cotunnite-type manganese difluoride (space group Pnma, orthorhombic), (001)-oriented surface, 3.4 Å thin film by r2SCAN+rVV10 (remark: not the ground state) → net spin moment 1.67 μB per atom
NiSi2 (space group Fm-3m), (311) surface, 9.8 Å film by r2SCAN+rVV10 → WF 5.10 eV [experimental value: NiSi2 (Fm-3m): work function 5.03 eV]
LiSrZnF6 (space group P312, trigonal), (11-20)-oriented surface, 7.7 Å thin film by r²SCAN → mean nearest-neighbour distance 1.926 Å, z_max − z_min of the slab's atomic positions 6.824 Å, minimum distance between any two atoms 1.821 Å
FeCoNi4S8 (space group I-4m2, tetragonal), neutral sulfur-site vacancy (V_S) (next to 1 Co and 3 Ni), pure-element reservoirs, 28-atom supercell by r2SCAN+rVV10 → formation enthalpy 2.68 eV
ordered Sr1.5Ca0.5YO3 (space group Cm, monoclinic) by MACE-MPA-0 (machine-learned potential) → transverse sound velocity v_t of the polycrystalline aggregate 3.336 km s⁻¹, Debye temperature from elastic constants 433.3 K
B5N3P2 (space group Imm2, orthorhombic), carbon-on-nitrogen substitution (C_N) (site 2 of 2), 1 out of 21 by HSE06 (remark: doubtful: the cell isn't fully relaxed) → substitution energy 1.32 eV
cadmium(II) oxide (CdO), (10-10) surface slab, ca. 13 Å thick, outermost oxygen exchanged for selenium by HSEsol → WF 5.29 eV
YbFe4Ge2 (space group P42/mnm, tetragonal), (100)-oriented surface, 10.6 Å thin film by HSE06 (remark: doubtful) → WF 4.48 eV
In2BiSe (space group Fddd, orthorhombic) by HISS → V/N 27.4 Å³ per atom
rock-salt CdTe (space group Fm-3m) by HSE06 → mean density of states in a window of roughly ±0.4 eV centred on E_F 0.380 states/eV per atom
Ba2BiTaO6 (space group R-3), Zr substituting for Ta, 1 in 4 by HSE06 (remark: doubtful) → net spin magnetisation per cell 0.250 Bohr magnetons, largest atomic spin magnetic moment 0.023 Bohr magnetons
TiMoCu (space group P4/nmm, tetragonal), hafnium-on-titanium substitution (Hf_Ti), 1 out of 8 by PBEsol → mean density of states in a window of roughly ±0.4 eV centred on E_F 0.564 states/eV per atom